Simulation summary

pristine Ir(111), ordered monolayer of the thiol C11H22S (R-SH → RS* + ½ H2, R = undec-10-enyl), Γ = 4.49 molecules nm⁻², 2/cell by r2SCAN+rVV10 on rev-vdW-DF2 geometries (remark: not checked against measurements; a thicker slab probably binds a little more strongly) -> reaction energy per molecule (from the uncoated surface and the gas, negative if favourable) -2.74 eV
ruthenium (0001) bearing a complete H adlayer in the fcc positions, Si atom (in a molecule with no bond to the surface; bonded to N and 3 C) of intact adsorbed SiMe3(NEt2), 0.99 nm⁻² coverage by r2SCAN ΔSCF on r2SCAN+rVV10 geometries (remark: not checked against measurements; at best metastable, as a reacted form is lower; the hole is probably overscreened in this small cell) -> core-level Si 2p3/2 binding-energy shift (relative to Si bonded to N and 3 C in gaseous SiMe3(NEt2), after adding the adsorbate-free surface's work function) -0.66 eV, final-state (screening) part of the Si 2p3/2 shift (relative to Si bonded to N and 3 C in gaseous SiMe3(NEt2), after adding the adsorbate-free surface's work function) -1.21 eV
N vacancy with added H near the interface of Si₃N₄ on the polar faces of Al₀.₂₅Ga₀.₇₅N, N-face (0001̄) Al₀.₂₅Ga₀.₇₅N/a-Si₃N₄ interface 2, 1.4 Å into the Si₃N₄ by HISS (remark: one site in one model; the passivant doesn't stay bonded at the defect; its depth differs with its charge; the same calculation in HSE06 missed its lab check) -> transition level above valence band of Al0.25Ga0.75N (+2/0) 3.34 eV
2H-MoS2 (P63/mmc), Se on S's site next to interstitial H, 2H polytype, at the measured lattice, charge 0, C1 symmetry, local vibrational mode: the 3rd highest of 3, a bend or wag of H across its bond to S by RPBE -> harmonic wavenumber 486 cm-1
Ge(111), with one H on each top Ge atom, etch step (*Ge)GeH(OH)2 + HF(g) → *GeH + GeHF(OH)2(g) (HF breaking the last Ge-Ge back bond), 1.25 nm² cell by transition-state theory on rev-vdW-DF2//r2SCAN+rVV10 (remark: r2SCAN+rVV10 missed its lab check on barriers) -> log10 of the rate of crossing the barrier in s⁻¹ (from the gas at 1 Torr, per free site, 25 °C) -17.4, log10 of the rate of crossing the barrier in s⁻¹ (from the gas at 1 Torr, per free site, 250 °C) -8.8, log10 of the rate of crossing the barrier in s⁻¹ (from the gas at 1 Torr, per free site, 600 °C) -4.2, log10 of the rate constant of crossing the barrier in s⁻¹ (from the adsorbed state, 25 °C) -14.8, log10 of the rate constant of crossing the barrier in s⁻¹ (from the adsorbed state, 250 °C) -2.9, log10 of the rate constant of crossing the barrier in s⁻¹ (from the adsorbed state, 600 °C) 3.4
thermal ALD of CuAl on Al/Cu-terminated η2-CuAl(001) (axes b < c < a) from [CuCl]3, then Al(C2H5)3, doses: 10 Pa for 2 s then 100 Pa for 10 s, with 5 s purges by a mean-field microkinetic model on r2SCAN+rVV10//rev-vdW-DF2 (worse than guessing on published processes) (remark: this model missed its lab check; growth may be false or begin too cold, as the functionals may put it too far downhill; growth from the precursor alone may be false; saturation is unsure, as dense layers rebuild the surface; self-limited growth, off the film's composition) -> net Al growth per cycle (100 °C) 0.00 atoms/nm², net Cu growth per cycle (100 °C) 0.91 atoms/nm²
Si–N bond cleavage by H₃PO₄ together with H₃O⁺ in the silicon nitride cluster model Si(OH)F₂-NHSiH₃ in aqueous solution, reactants plus 3 explicit H2O, preformed etchant complex conc. 1 M, associative mechanism by LC-ωPBE-D3(BJ)/SMD//B3LYP-D4 (remark: this method missed its lab check) -> Gibbs energy of the reactant complex relative to the separated reactants (25 °C) 28.4 kJ/mol, Gibbs energy of the first transition state relative to the separated reactants (Si-O forms, 25 °C) 55.7 kJ/mol, Gibbs energy of the first intermediate relative to the separated reactants (adduct, 25 °C) 29.4 kJ/mol, Gibbs energy of the second transition state relative to the separated reactants (H transfer, 25 °C) 39.5 kJ/mol, Gibbs energy of the second intermediate relative to the separated reactants (adduct, 25 °C) -3.9 kJ/mol, Gibbs energy of the product complex relative to the separated reactants (25 °C) -37.0 kJ/mol
amorphous In-Ga-Zn-O (In:Ga:Zn = 3:2:1), Ga atom (bonded to 4 O; 2.37 Å from the defect) at interstitial H (charge -1; as H on metal; nearest metals In at 1.8 Å, Ga at 2.4 Å, Ga at 2.9 Å, In at 2.9 Å and Zn at 3.0 Å) by r2SCAN meta-GGA (remark: such values missed their lab check; a learned potential made the glass; usually not the lowest form at this charge) -> quadrupole coupling C_Q of ⁷¹Ga -29.2 MHz, field-gradient asymmetry η 0.51
HfZrO₄ (Pc), N–Sr complex (N(O)–Sr(Hf)), polar orthorhombic phase, Hf and Zr in alternate (001) planes, charge 0, spin 1/2, on the O site with 2 Hf and 1 Zr at a mean 2.11 Å, about C1 symmetry, nucleus: Hf with 7 O at 2.03 to 2.37 Å, 3.0 Å from the atom with the most spin by PBEsol on HSE06 geometries -> net spin on the atom (in its Voronoi cell) 0.011 electrons
Cu migration along the N-terminated Al(111)/TiN(111) coincidence interface, 13:12 heterointerface supercell, azimuthal angle 16.1°, misfit strain of -1.7% and -1.7% accommodated in TiN by GGA-PBEsol (remark: the same calculation in r2SCAN missed its lab check; an idealized interface; the clean interface may be only metastable) -> migration barrier of the pair of substitutional Cu and a vacancy on Al sites (along [-101]) 0.49 eV, migration barrier of the pair of substitutional Cu and a vacancy on Al sites (along [1-21]) 0.49 eV, migration barrier of the Cu interstitial or interstitialcy (along [-101]) 0.83 eV, migration barrier of the Cu interstitial or interstitialcy (along [1-21]) 0.83 eV
HfSi(210) surface reaction HCN* → CN* + H* (Si-terminated slab, cell edges b < c < a) by rev-vdW-DF2 (remark: not checked against measurements) -> reaction energy (each species adsorbed separately) 0.14 eV
AlCl₃* → AlCl₂* + Cl* on NiAl(110) (Al/Ni-terminated) with 3.0 nm⁻² of preadsorbed N,N'-dimethylacetamidinate, 1.64 nm² cell, Me-amd: N,N'-dimethylacetamidinate by rev-vdW-DF2 (remark: this method missed its lab check on clean surfaces' barriers; the clean surface's cell may differ in width) -> energy of the transition state less that on the clean surface, both relative to the gas 0.60 eV